When the gas-phase ion-pair formation e⁻ + EtC≡CEt → CH3CH2CC⁻ + C2H5⁺ + e⁻ (parent molecule: 3-hexyne) is calculated with CCSD(T)//ωB97X-D3(BJ) (remark: not checked against measurements), the thermochemical onset at 0 K is 10.56 eV.
When an IrSi(102) slab in #62 (outer planes as cut: Si/Ir/Si/Ir at depths of 0.0/0.1/0.4/1.0 Å, axes: 5.6 × 3.3 × 6.3 Å) is calculated with RPBE//rev-vdW-DF2 (remark: not checked against measurements), the surface energy σ is 2.47 J/m².
When an O atom (bonded to 1 In, 1 Ga and 1 Zn; 2.69 Å from the defect) at interstitial H (charge +1; as a hydroxyl; nearest metals Ga at 2.6 Å, In at 2.6 Å, Zn at 2.6 Å, Zn at 2.9 Å and Ga at 3.2 Å) in amorphous InGaZnO4 is calculated with LAK on r2SCAN geometries (remark: such values missed their lab check; a learned potential made the glass; includes a lasting rearrangement of the glass; the sign means little, as η is near 1), the nuclear quadrupole coupling constant C_Q of ¹⁷O is 4.18 MHz.
When an O atom (bonded to Mo; accepting an H bond from O) of intact adsorbed MoO2Cl2 on OH-terminated amorphous HfO2 (6.7 OH nm⁻²) (areal coverage of 0.84 per square nanometer) is calculated with r2SCAN on r2SCAN+rVV10 geometries (remark: one small patch, and a learned potential made the glass), the Q_Bader of O (ground state) is -0.80 e.